Computed values

| crystal | space group | case | functional | remark | result |
|---|---|---|---|---|---|
| Ba2SrCaSe4 | P2/m | - | HSE06 hybrid DFT | - | a 7.801 angstrom; b lattice parameter 4.505 angstrom; c 7.819 angstrom; crystallographic density D_x 4.603 g/cc; average nearest-neighbor distance ⟨d_NN⟩ 3.135 angstrom; angle between the a and c axes of the conventional cell 109.4 degrees |
| Ti5Te4 | I4/m | Ta substitutional on Ti (12-fold site), sublattice concentration 1/15 | SG4 | - | density of states within about 0.4 eV of the Fermi energy 0.736 states/eV per atom |
| HfTiMo2N2 | Pm | neutral Hf interstitial, 24-atom cell, from the pure elements | HSE06 hybrid DFT | doubtful: it includes the strain energy of another functional's geometry | defect formation enthalpy ΔH_f 7.03 eV |
| YAgS2 | P2/m | - | HISS | - | calculated E_g^dir 3.500 eV |
| CdZn2O3 | P2_1 | neutral interstitial O, periodic cell with 24 atoms | HSE06 hybrid DFT | - | calculated max. energy gap near E_F 2.000 eV; calculated electronic gap between occupied and empty levels 2.000 eV |
| TiNb5Mo6(001) slab | Immm | 13.5 Å thin film | HISS | doubtful: it includes the strain energy of another functional's geometry | specific surface energy 2.95 J m-2 |
| SrS3 (strontium trisulfide) | - | (100)-oriented slab, thickness ≈ 13 Å, O substituted for the outermost S | r2SCAN meta-GGA | doubtful: the cells may differ in a second way, such as a distortion that only some of them made, so their differences needn't come from the stated change | ionization energy 4.67 eV |
| monoclinic NiCo2Se4 | C2/m | (001) surface, 15.8 Å film | DFT (PBEsol) | - | vacuum work function 5.13 eV |
| SrCu2GeS4 | P3_221 | neutral interstitial S, supercell size: 24 atoms, reference: pure elements | DFT (PBEsol) | - | defect formation enthalpy ΔH_f 0.82 eV |
| Tl2SnF2Br3Cl | Cm | - | r2SCAN+rVV10 | - | formation energy per atom -1.58 eV atom⁻¹ |
| BiNiF6 | R-3 | Pb substituting for Bi, 1 in 4 | DFT (PBEsol) | - | density of states within about 0.4 eV of the Fermi energy 0.319 states/eV per atom; DOS spin polarization near E_F 18.74 %; maximum spin magnetic moment on a single atom 1.086 μB |
| Au3In5Sn | - | (010)-oriented slab, t_film ≈ 14 Å, surface ∥ parent {110}_cubic, outermost In → Al | DFT (PBEsol) | - | density of states within about 0.2 eV of the Fermi energy 0.402 states/eV per atom |
| CaMgGe(001) slab | Pnma | 8.3 Å thin film | DFT-LDA | - | ionization energy 2.63 eV |
| TiVSnS6 | R3 | isolated sheet, 2L | r2SCAN+rVV10 | - | density of states within about 0.2 eV of the Fermi energy 0.319 states/eV per atom |
| Na2SrSnI6 | R3 | Hg substitutional on Na (site 2 of 2), sublattice concentration 1/6 | r2SCAN+D3(BJ) | - | total magnetic moment per cell 1 μB; maximum spin magnetic moment on a single atom 0.407 μB |
| Sc5RhAu4 | P4/mmm | neutral Au vacancy (14-fold site), periodic cell with 40 atoms | rMS-RPBEl | - | density of states within about 0.4 eV of the Fermi energy 0.672 states/eV per atom |
| MgCdHg2Te4 | R3m | (11-20) surface, 11.5 Å film | WC | - | E_vac − E_CBM 3.95 eV |
| NbVMo2 | Fm-3m | - | DFT (PBEsol) | - | density of states within about 0.4 eV of the Fermi energy 0.728 states/eV per atom |
| BaSrCrO4(010) slab | P2_1/m | 11.5 Å thin film | HSE06 hybrid DFT | - | specific surface energy 0.47 J m-2 |
| La2BiTe | I4_1/amd | neutral interstitial La, supercell size: 32 atoms, reference: pure elements | r2SCAN meta-GGA | - | defect formation enthalpy ΔH_f 3.97 eV |
| Pd2Al | I4/mmm | (001) surface, 14.8 Å film | r2SCAN meta-GGA | - | vacuum work function 4.71 eV |
| HgZn3SSe3(010) slab | Cm | 4.0 Å thin film | DFT-LDA | - | ionization energy 5.98 eV |
| Ca2RuIr3Si4 | P-4m2 | Ni substitutional on Ru, sublattice concentration 1/4 | HSE06 hybrid DFT | - | density of states within about 0.4 eV of the Fermi energy 0.353 states/eV per atom |
| TiRh2 | - | (010)-oriented slab, thickness ≈ 8 Å, Ir substituted for the outermost Rh | HSE06 hybrid DFT | - | density of states within about 0.2 eV of the Fermi energy 0.553 states/eV per atom |
| C11b molybdenum digermanide | - | Sr substitutional on Mo, sublattice concentration 1/9 | r2SCAN+SOC | - | ΔE_sub 3.20 eV |
| W2Rh9Ga | P4/mmm | Zr substituting for W, 1 in 8 | r2SCAN meta-GGA | - | a 3.838 angstrom; c 11.48 angstrom; mean dopant–neighbour distance over the 12 closest atoms 2.766 angstrom; volume change per atom 0.612 % |
| WPt5Zn4 | P4/mmm | (101) surface, 5.5 Å film | DFT (PBEsol) | - | vacuum work function 4.91 eV |
| MgZn5SSe5 | Cm | neutral Zn vacancy (site 1 of 5), 36-atom cell | r2SCAN0 | - | calculated max. energy gap near E_F 2.370 eV; maximum spin magnetic moment on a single atom 0.365 μB |
| CaMgCu | Pbcm | - | r2SCAN meta-GGA | - | formation energy per atom -0.09 eV atom⁻¹ |
| CuCo3Ni2S8 | R3m | - | DFT (PBEsol) | - | density of states within about 0.4 eV of the Fermi energy 0.486 states/eV per atom |
| FeNi3B2 | C2 | - | DFT (PBEsol) | - | density of states within about 0.4 eV of the Fermi energy 0.708 states/eV per atom; DOS spin polarization near E_F -24.53 %; G_VRH 114.2 GPa; Young's modulus (Voigt–Reuss–Hill average) 300.3 GPa; maximum spin magnetic moment on a single atom 1.841 μB; Voigt-Reuss-Hill Poisson ratio ν_VRH 0.315 |
| ZrIr2In | I4/mmm | Sn substitutional on In, sublattice concentration 1/8 | HSE06 hybrid DFT | - | density of states within about 0.4 eV of the Fermi energy 0.199 states/eV per atom |